First-principles data

crystal & space group & system & method & remark & result \\
\hline
a bilayer of SnSSe (Se-Sn-S from the bottom) on SnSe2 in AbC AbC stacking & - & sites lettered from the bottom, anions in capitals, strained to a common lattice & optB86b-vdW & not checked against measurements; sensitive to the choice of valence shells & d_int (distance between the layers' facing atomic planes) 2.963 angstrom \\
AlN & - & C_{N}–Hf_{Al} center, charge +1, spin 1/2, about C3v symmetry, nucleus: N with 4 Al at 1.89 to 1.90 Å, 2.94 Å from the atom with the most spin, mean of 3 alike & HSE06 hybrid DFT & - & PAW-sphere p spin population of the atom 0.039 electrons \\
SiF4(ads) → SiF3(ads) + F(ads) on Si-terminated PtSi(011), axes b < a < c, at an Si precoverage of 10.1 nm⁻² & - & cell cross-section 1.58 nm^2 & RPBE//rev-vdW-DF2 & not checked against measurements & energy change of the surface reaction, each species adsorbed on its own -0.64 eV \\
fluorine-modified reconstructed m-HfO2(001), with O replaced by 2 F (2.8 per 100 Å²) & - & recoil ejection of HfF3 from the surface, whole HfF3 group kicked away from the surface along its normal, ligands shared with neighbours included, 4 Hf-O and 3 F-Hf surface bonds, Hf 1.60 Å below the topmost atom, 1.06 nm² slab cell at 0 K & PBEsol on r2SCAN geometries & not checked against measurements & energy to remove a neutral HfF3 fragment to infinity without any relaxation 15.55 eV \\
RuO4 adsorbed on Ru(10-15) precovered with 14.8 H per nm² & - & 1.35 nm² cell & rev-vdW-DF2 & this method missed its lab check on clean surfaces; the layer rearranges into a higher form than its reference, and a lower one may exist; the layer has a lower arrangement that the search missed & adsorption energy E_ads (negative = bound) -4.55 eV \\
w-GaN:In with In at 8.33% of cation sites & - & (0001)-oriented film at -2% epitaxial strain, biaxial, one Ga44In4N48 special quasirandom structure, uniform switching through the hexagonal layered (h-BN-type) phase & DFT (PBEsol) & not checked against measurements & switching barrier Eb 629.2 meV per formula unit; end-point energy difference of the switching path (final minus initial) at fixed dopant arrangement 0.0 meV per formula unit; ferroelectric polarization Ps along c, half of the total reversal 2P_s 139.5 μC cm⁻² \\
silanol-terminated alpha-cristobalite SiO2 (101) surface, 4.9 OH nm⁻², all single silanols & - & etch step (*O)SiF3 + HF(g) + H2O(g) → *OH + H2O(g) + SiF4(g) (HF breaking the last Si-O back bond, with H2O as the proton's relay; once the site has reacted with 2 HF), 1.63 nm^2 surface supercell & ωB97M-V//r2SCAN+rVV10 with a CCSD(T) cluster correction & r2SCAN+rVV10 missed its lab check on barriers & forward activation barrier starting from the adsorbed reactant 0.98 eV; apparent activation barrier relative to the separated reactants -0.15 eV; reverse barrier from the adsorbed products 0.83 eV; overall barrier including desorption (largest rise from any state to a later one) 1.07 eV \\
tetragonal Ru2Al3 & I4/mmm, tetragonal & Ge diffusing by the vacancy mechanism, begun from Ge on an Ru site and an Ru vacancy, lowest pair configuration with Ge relocated to an Al site & RPBE on r2SCAN geometries & not checked against measurements; an upper bound; activation energies built on it missed their lab check & Em in the (001) plane 3.12 eV; Em (3D), upper bound 5.71 eV; energy of the highest solute–vacancy exchange transition state above the lowest-energy solute–vacancy pair 2.20 eV \\
interstitial H near the interface of SiO2 on Si(111) & - & 0.1 Å into the amorphous SiO2 from interface 1, bonded to 2 Si at charge +1, bonded to 1 Si at charge -1 & TASK & one site in one model; a metastable level in HSE06; its rebonding leaves an atom further out short of a bond; the same calculation in HSE06 missed its lab check & thermodynamic charge-state transition energy (0/-1) from the top of the silicon valence band 0.32 eV \\
amorphous In-Ga-Zn oxide (In:Ga:Zn = 1:3:6) & - & Zn atom (with a share of the trapped electrons; neighbours O at 1.91, 1.96 and 2.48 Å; nearest metal Ga at 2.51 Å; 1.54 Å from the defect) at an O vacancy holding one H (charge -1; as H on metal; the missing O was bonded to 1 In, 1 Ga and 2 Zn; nearest metals Zn at 1.5 Å, Ga at 1.7 Å, Zn at 2.0 Å, In at 2.6 Å and Ga at 3.5 Å) & r2SCAN meta-GGA & such values missed their lab check; a learned potential made the glass; metals trap two of the electrons, and in HSE06 such forms are almost never as stable as charge +1 & ⁶⁷Zn quadrupolar coupling constant C_Q 38.1 MHz; η (EFG) 0.43 \\
hexagonal Hf & P6_3/mmc, hexagonal & Ta diffusing by the vacancy mechanism, on the Hf sublattice, in a pair with one Hf vacancy & optB86b-vdW on r2SCAN geometries & the same calculation in r2SCAN missed its lab check on differences between solutes & diffusion activation energy at the equilibrium vacancy concentration 3.23 eV; diffusion activation energy at constant vacancy concentration 0.91 eV \\
β-Ga2O3 & C2/m & Pd on Ga's site, charge 0, spin 1/2, on the Ga site with 6 O at a mean 2.00 Å, about C1 symmetry, nucleus: O with 3 Ga at 1.88 to 2.13 Å and 1 Pd at 2.00 Å, 2.0 Å from the atom with the most spin & r2SCAN on HSE06 geometries & in a test radical the isotropic part was over 25% off the all-electron value & Fermi contact hyperfine coupling a_iso of ¹⁷O -11.6 MHz; ¹⁷O dipolar hyperfine coupling T (A∥ = a_iso + 2T) -2.13 MHz \\
cubic ordered In0.25Al0.75P & P-43m, cubic & Zr_{Al}, ordered phase of the alloy & r2SCAN with HSE06 band edges + a polaron self-interaction correction & such peaks were too low in GaN; this method missed its lab check on levels & luminescence peak if a centre of charge 0 captures a hole radiatively 1.44 eV \\
amorphous Y2Si2O7 & - & one He atom, at one cell's bottleneck, in a ring of 3 Y, 1 Si and 4 O atoms, centred 1.77 Å from the nearest atom of the undisturbed glass, closest contact He to O 2.12 Å & rev-vdW-DF2 on r2SCAN+rVV10 geometries & not checked against measurements; a learned potential made the glass; bonds of the glass change & energy barrier for permeation from the gas phase to the highest saddle point on the most favourable path through the glass 1.04 eV; activation energy for diffusion, from the most stable site to the top of the easiest path through the glass 0.97 eV \\
amorphous 3:1:1 indium-gallium-zinc oxide & - & O atom (bonded to 4 In; 2.68 Å from the defect) at an O vacancy with one H 3.9 Å away (charge +1; as H on metal; the missing O was bonded to 1 In and 3 Zn; the metals nearest to the vacant site are Zn at 2.0 Å, Zn at 2.1 Å, Zn at 2.4 Å, In at 2.5 Å and In at 3.0 Å) & HSE06 on r2SCAN geometries & such values missed their lab check; a learned potential made the glass & ¹⁷O quadrupolar coupling constant C_Q -2.35 MHz \\
α-Ga2O3 (R-3c) with Ta on 6.25% of the Ga sites (2.6×10²¹ cm⁻³) & - & periodic array of neutral dopants, at the undoped r2SCAN lattice, no spin-orbit coupling & r2SCAN meta-GGA & not checked against measurements; dopant states pin the Fermi level, so the carrier count is an estimate & total magnetization per dopant atom 1.69 μB; local magnetic moment of Ta 1.18 μB; local magnetic moment on the neighbors of Ta 0.04 μB \\